* monoclinic InAl₂AsPSb (C2): r2SCAN highest zone-centre vibration of the computed cell 386.8 cm⁻¹, energy of mixing from InAl2P2Sb and InAl2As2Sb in the Imm2 structure 0.382 meV/atom
* K2Ba2GaBO6 (Cm): HSE06 highest zone-centre vibration of the computed cell 1236 cm⁻¹
* CuInSO (C2/m): r2SCAN+D3(BJ) highest zone-centre vibration of the computed cell 610.3 cm⁻¹, energy of mixing from CuInO2 and CuInS2 in the R-3m structure 46.12 meV/atom
* In2GaAs2Sb (P1): r2SCAN highest zone-centre vibration of the computed cell 244.7 cm⁻¹
* orthorhombic zinc cadmium selenide (ZnCdSe₂) (Cmmm): AM05 highest zone-centre vibration of the computed cell 218.8 cm⁻¹, energy of mixing from CdSe and ZnSe in the P42/mnm structure 9.161 meV/atom
* monoclinic BaSrC₂O₆ (P2₁/m): r2SCAN highest zone-centre vibration of the computed cell 1517 cm⁻¹
* rock-salt CdS (Fm-3m): LDA highest zone-centre vibration of the computed cell 256.4 cm⁻¹
* tetragonal RbK₄AgO₂Te (P4/mmm): r2SCAN highest zone-centre vibration of the computed cell 534.5 cm⁻¹, energy of mixing from Rb5AgO2Te and K5AgO2Te in the P4/mmm structure 0.889 meV/atom